Calculated properties

With r2SCAN+rVV10, we obtain for acetylacetone (enol) adsorbed on bare Ru(0001) (adsorbed as the whole molecule, 0.99 per square nanometre) a min. d(C–Ru), adsorbate C to surface Ru of 2.17 angstrom, a min. d(O–Ru), adsorbate O to surface Ru of 2.11 angstrom, a min. d(H–Ru), adsorbate H to surface Ru of 1.84 angstrom, a largest C-O bond length change upon adsorption of 0.100 angstrom, a largest C-H bond length change upon adsorption of 0.096 angstrom and a maximum change in C–C bond length upon adsorption of 0.049 angstrom.